Au1 Ge1 Y2 (Amm2, orthorhombic)
functional: HSE
density of states within about 0.2 eV of the Fermi level: 0.284 states/eV per atom
mean Fermi velocity: 4.687 10⁵ m/s

Al1 H1 O3 Sr2 (I4mm, tetragonal), (110)-plane biaxial strain: +3%
functional: SevenNet-0 (machine-learned potential)
volume: 14.0 Å³ per atom